{"formula": "α-Tl (0001) surface", "case": "5.6 Å slab", "lab value": "Tl (phase not stated): mean surface energy = 0.56 J/m² (553 K)", "xc": "CHGNet 0.3.0 (machine-learned potential)", "surface energy [J/m2]": 0.17}
{"formula": "monoclinic Ge2SiC3 (010) surface", "sg": "Cm, No. 8", "case": "9.6 Å slab", "xc": "RPBE", "remark": "doubtful: it includes the strain energy of another functional's geometry", "surface energy [J/m2]": 0.86}
{"formula": "trigonal VMoN2 (10-10) surface", "sg": "P-3m1, No. 164", "case": "4.8 Å slab", "xc": "DFT (r2SCAN)", "surface energy [J/m2]": 2.22}
{"formula": "tetragonal AuCuIn4 (100) surface", "sg": "I422, No. 97", "case": "10.2 Å slab", "xc": "PET-MAD-S 1.6 (machine-learned potential)", "surface energy [J/m2]": 0.58}
{"formula": "tetragonal HfTiO4 (100) surface", "sg": "I-4m2, No. 119", "case": "3.9 Å slab", "xc": "LDA+U", "remark": "doubtful: it includes the strain energy of another functional's geometry", "surface energy [J/m2]": 1.03}
{"formula": "orthorhombic Cd2ZnTe3 (010) surface", "sg": "Imm2, No. 44", "case": "20.2 Å slab", "xc": "bond-order (force field)", "surface energy [J/m2]": 0.59}
{"formula": "GeSiN2O", "sg": "P21", "case": "(001) surface, 4.8 Å film", "xc": "DFT (PBE)", "remark": "doubtful: it includes the strain energy of another functional's geometry", "surface energy [J/m2]": 1.46}
{"formula": "orthorhombic HfZrO4 (100) surface", "sg": "Pmmn, No. 59", "case": "5.3 Å slab", "xc": "SevenNet-l3i5 (machine-learned potential)", "surface energy [J/m2]": 1.60}
{"formula": "orthorhombic AuCuSn8 (010) surface", "sg": "C222, No. 21", "case": "17.4 Å slab", "xc": "DFT (PBEsol)", "surface energy [J/m2]": 0.45}
{"formula": "AlB2-type VB2", "sg": "P6/mmm", "case": "(11-20) surface, 9.0 Å film", "xc": "MACE-MPA-0 (machine-learned potential)", "surface energy [J/m2]": 3.39}
{"formula": "tetragonal GaAl2As3 (100) surface", "sg": "I-4m2, No. 119", "case": "10.0 Å slab", "xc": "DFT (r2SCAN)", "remark": "doubtful: it includes the strain energy of another functional's geometry", "surface energy [J/m2]": 0.83}
{"formula": "rosiaite-type CaSb2O6 (11-20) surface", "case": "10.5 Å slab", "xc": "PBE+D4", "remark": "doubtful: it includes the strain energy of another functional's geometry", "surface energy [J/m2]": 1.46}
{"formula": "Ta2WMo3", "sg": "Amm2", "case": "(010) surface, 9.2 Å film", "xc": "DFT (r2SCAN)", "remark": "doubtful: it includes the strain energy of another functional's geometry", "surface energy [J/m2]": 2.92}
{"formula": "trigonal ScInAl2N4 (11-20) surface", "sg": "P3m1, No. 156", "case": "8.3 Å slab", "xc": "PET-MAD-S 1.6 (machine-learned potential)", "surface energy [J/m2]": 1.56}
{"formula": "ZrOs2", "sg": "P63/mmc", "case": "(10-10) surface, 4.5 Å film", "xc": "DFT-LDA", "remark": "doubtful: it includes the strain energy of another functional's geometry", "surface energy [J/m2]": 3.33}
{"formula": "orthorhombic Al3NPAs (010) surface", "sg": "Imm2, No. 44", "case": "7.4 Å slab", "xc": "LAK", "remark": "doubtful: it includes the strain energy of another functional's geometry", "surface energy [J/m2]": 0.80}
{"formula": "InSb-I (110) surface", "case": "9.2 Å slab", "xc": "LAK", "remark": "doubtful: it includes the strain energy of another functional's geometry", "surface energy [J/m2]": 0.43}
{"formula": "monoclinic Hf3S4 (001) surface", "sg": "C2/m, No. 12", "case": "5.6 Å slab", "xc": "DFT (PBEsol)", "surface energy [J/m2]": 0.51}
{"formula": "monoclinic Ni3Al4 (001) surface", "sg": "C2/m, No. 12", "case": "4.5 Å slab", "xc": "vdW-DF2", "remark": "doubtful: it includes the strain energy of another functional's geometry", "surface energy [J/m2]": 1.15}
{"formula": "cubic Pt3Al (111) surface", "case": "4.5 Å slab", "xc": "MEAM (force field)", "surface energy [J/m2]": 1.79}
{"formula": "monoclinic NaScZn4N4 (100) surface", "sg": "P2/m, No. 10", "case": "5.8 Å slab", "xc": "PET-OMAD-S (machine-learned potential)", "surface energy [J/m2]": 0.74}
{"formula": "bcc Fe (110) surface", "sg": "Im-3m, No. 229", "case": "9.9 Å slab", "lab value": "Fe (Im-3m): mean surface energy = 1.95 J/m² (in ultra high vacuum or helium)", "xc": "DFT (PBE)", "remark": "doubtful: it includes the strain energy of another functional's geometry", "surface energy [J/m2]": 2.51}
{"formula": "zincblende CdSe (110) surface", "case": "17.2 Å slab", "xc": "SevenNet-l3i5 (machine-learned potential)", "surface energy [J/m2]": 0.27}
{"formula": "HCdOCl", "sg": "P63mc", "case": "(11-20) surface, 5.5 Å film", "xc": "DFT (r2SCAN)", "surface energy [J/m2]": 0.50}
{"formula": "AuCuSb2", "sg": "P-3m1", "case": "(10-10) surface, 7.4 Å film", "xc": "PET-OMAD-S (machine-learned potential)", "surface energy [J/m2]": 0.47}
{"formula": "Ti3CN2", "sg": "I4/mmm", "case": "(001) surface, 12.7 Å film", "xc": "r2SCAN+rVV10", "remark": "doubtful: it includes the strain energy of another functional's geometry", "surface energy [J/m2]": 1.60}
{"formula": "osbornite (TiN)", "case": "(001) face, 4.2 Å slab", "xc": "PET-MAD-S 1.6 (machine-learned potential)", "surface energy [J/m2]": 1.52}
{"formula": "tetragonal CuO (101) surface", "sg": "P42/mmc, No. 131", "case": "5.0 Å slab", "xc": "DFT (PBEsol)", "surface energy [J/m2]": 0.64}
{"formula": "tetragonal BiAsO4 (001) surface", "sg": "I41/a, No. 88", "case": "8.9 Å slab", "xc": "DFT (PBE)", "surface energy [J/m2]": 0.43}
{"formula": "trigonal Te", "sg": "P3121", "case": "(10-11) surface, 12.6 Å film", "xc": "rSCAN", "remark": "doubtful: it includes the strain energy of another functional's geometry", "surface energy [J/m2]": 0.32}
{"formula": "L10 NiPt", "sg": "P4/mmm", "case": "(110) surface, 7.7 Å film", "xc": "DFT (PBE)", "surface energy [J/m2]": 2.02}
{"formula": "HgZnSe2", "sg": "P3m1", "case": "(11-20) surface, 4.1 Å film", "xc": "RPBE", "remark": "doubtful: it includes the strain energy of another functional's geometry", "surface energy [J/m2]": 0.08}